Crystal & Space group & Case & Functional & Remark & Result \\
\hline
RbTaP$_2$O$_8$ & C2/m & +0.5% strain applied along the [001] axis & r2SCAN & doubtful & electron band mass 1.33 m0 \\
Sc$_2$FeCo$_3$ & R$\bar{3}$m & - & r2SCAN & doubtful: two programs disagree under PBEsol & magnetic moment 0.84 Bohr magnetons per atom \\